Computed values

At the r2SCAN+U level, AcCrOsO6 (P312) shows a plasma frequency of 0.23 eV, a rms Fermi velocity of 0.79 ×10⁵ m/s, a resistivity times mean free path of 802 ×10⁻¹⁶ Ω m², a lowest plasma frequency of 0.21 eV, a highest plasma frequency of 0.26 eV and a resistivity times mean free path along best axis of 626 ×10⁻¹⁶ Ω m².
According to r²SCAN, Ta5Ru6In (P2/m) has a plasma frequency of 3.36 eV, a rms Fermi velocity of 3.28 ×10⁵ m/s, a resistivity times mean free path of 15.2 ×10⁻¹⁶ Ω m², a lowest plasma frequency of 2.59 eV, a highest plasma frequency of 4.50 eV and a resistivity times mean free path along best axis of 8.77 ×10⁻¹⁶ Ω m².